Computed values

Task: estimate the r2SCAN result for Zr<sub>3</sub>Pb<sub>2</sub>N<sub>2</sub> [R-3m, No. 166].
Answer: ΔE<sub>f</sub> -1.1 eV per atom

Task: estimate the HSE06 result for ThGe [P6<sub>3</sub>/mmc, No. 194].
Answer: calculated band gap E<sub>g</sub> 0.0 eV

Task: estimate the HSE06 result for CrSnAsO<sub>6</sub> [P4<sub>2</sub>nm, No. 102].
Answer: mean atomic volume 10 Å³ per atom

Q: What does r2SCAN give for Ag<sub>2</sub>HgSnS<sub>4</sub> [I-42m, No. 121]?
A: The mean atomic volume is 25 Å³ per atom.